## tetragonal GaZn2Hf2(100) (P4/mbm), 12.8 Å thick film
OFR2 results
remark: doubtful: it includes the strain energy of another functional's geometry
surface energy γ: 1.88 J/m2